{"formula": "Na2LiCe3S6", "sg": "C2/m", "xc": "DFT (r2SCAN)", "other spins edge below the valence band top [eV]": 2.02, "other spins edge above the conduction band bottom [eV]": 0.20}
{"formula": "monoclinic B4 Cu1 Er2 O10", "sg": "P21/c", "xc": "r2SCAN+U", "other spins edge below the valence band top [eV]": 0.12, "other spins edge above the conduction band bottom [eV]": 3.36}
{"formula": "orthorhombic I5 Li1 Pu1 Rb2", "sg": "Cmc21", "xc": "r2SCAN+U", "other spins edge below the valence band top [eV]": 3.04, "other spins edge above the conduction band bottom [eV]": 0.77}
{"formula": "Cs2PdPu3O12", "sg": "R-3", "xc": "r2SCAN+U", "other spins edge below the valence band top [eV]": 0.31, "other spins edge above the conduction band bottom [eV]": 0.56}